Simulation summary

1. Mn1 Pt5(100) slab (space group Cmmm), 7.7 Å thin film: DFT (r2SCAN) work function φ 5.25 eV
2. Ge1 Ta1 Ti2(110) slab (space group P4/mmm), 9.4 Å thin film: MGGAC work function φ 4.64 eV
3. Mg2YPd4Al (space group R-3m), (10-10) surface, 6.5 Å film: rMS-RPBEl work function φ 3.41 eV
4. SrZn2InGa (space group I4mm), (100) surface, 6.6 Å film: DFT-PBEsol work function φ 3.69 eV
5. Mo1 Ta1(100) slab (space group P4/nmm), 8.0 Å thin film: hybrid DFT (HSE06) work function φ 3.78 eV
6. Nb6 Ta1(100) slab (space group I4/mmm), 6.5 Å thin film: HISS (remark: doubtful: the cells may differ in a second way, such as a distortion that only some of them made, so their differences needn't come from the stated change) work function φ 3.63 eV
7. Y2Nb2C3 (space group C2/m), (110) surface, 9.7 Å film: WC work function φ 1.99 eV
8. Fe3 Ni1(0001) slab (space group R-3m), 4.0 Å thin film: DFT (LDA) work function φ 3.89 eV
9. C2 N2 Nb3 Ta1(11-20) slab (space group P-6m2), 4.5 Å thin film: optB88-vdW work function φ 4.22 eV
10. Nb2 Te1(110) slab (space group C2/m), 10.2 Å thin film: hybrid DFT (HSE06) work function φ 3.67 eV
11. Ta3Ru4Al (space group P4/mmm), (110) surface, 4.3 Å film: hybrid DFT (HSE06) work function φ 4.56 eV
12. Au1 Ba2(100) slab (space group I4/mcm), 11.8 Å thin film: DFT-PBEsol work function φ 2.33 eV
13. Mg2 Pd3 Pt1(010) slab (space group Cmmm), 12.1 Å thin film: DFT-PBEsol work function φ 4.51 eV
14. Au1 Se5 Y6(010) slab (space group C2/m), 6.1 Å thin film: vdW-DF-C09 work function φ 2.77 eV
15. In1 Rh2 Ta2, (001) slab, roughly 8 angstroms thick, using the ordered phase's crystallographic axes, outermost tantalum atoms replaced by niobium: MS-PBEl work function φ 4.24 eV
16. P2 Pd7 Sn1(110) slab (space group Fmmm), 5.9 Å thin film: DFT (r2SCAN) work function φ 4.53 eV
17. Ir8 Pt1(100) slab (space group I4/mmm), 16.3 Å thin film: hybrid DFT (HSE06) work function φ 4.81 eV
18. Ca1 Sr2(110) slab (space group I4/mmm), 5.8 Å thin film: DFT (r2SCAN) work function φ 2.46 eV
19. FeSb2 (space group Pnnm), (010) surface, 12.9 Å film: DFT-PBEsol (remark: doubtful) work function φ 4.69 eV
20. Cu1 K2 O2, (110) slab, roughly 11 angstroms thick, using the ordered phase's crystallographic axes, outermost copper atoms replaced by cobalt: DFT-PBEsol work function φ 3.92 eV
21. Ag5Al, (11-20) film, about 9 Å thick ({110} on the underlying cubic axes), with Pd for the outermost Ag: DFT (r2SCAN) work function φ 4.61 eV
22. vanadium(III) oxyfluoride(001) slab (space group P4_12_12), 7.6 Å thin film: DFT-PBEsol work function φ 3.29 eV
23. Cl6 Li2 Os1 (space group R-3), 2D form, 1L: DFT (r2SCAN) (remark: doubtful: the run may have ended in a false, metastable or unconverged electronic or spin state) work function φ 6.26 eV
24. Rh1 Ru1 Ti1 Zn1(110) slab (space group P4mm), 6.5 Å thin film: DFT (r2SCAN) work function φ 4.69 eV
25. Au3 Co2 Ti3(10-10) slab (space group P-62m), 17.6 Å thin film: DFT (r2SCAN) work function φ 4.08 eV
26. Fe2 Pt1(001) slab (space group I4_1/amd), 22.6 Å thin film: DFT-PBEsol work function φ 4.96 eV
27. La1 Ru1(11-20) slab (space group P6_3/mmc), 4.9 Å thin film: hybrid DFT (HSE06) work function φ 2.10 eV
28. MgPtIn, (100) film, about 14 Å thick: DFT (r2SCAN) work function φ 3.95 eV
29. N1 V2 Zn1(10-10) slab (space group P6_3/mmc), 5.0 Å thin film: BEEF-vdW work function φ 4.21 eV
30. Hf5MoN6 (space group P-62m), (10-10) surface, 9.2 Å film: r2SCAN+SOC work function φ 3.92 eV
31. Ba1 Pt2 Zn4, (100) slab, roughly 8 angstroms thick, using the ordered phase's crystallographic axes, outermost zinc atoms replaced by cadmium: hybrid DFT (HSE06) work function φ 3.70 eV
32. Ba1 Hf1 P2(11-20) slab (space group R-3m), 9.7 Å thin film: DFT (r2SCAN) work function φ 3.28 eV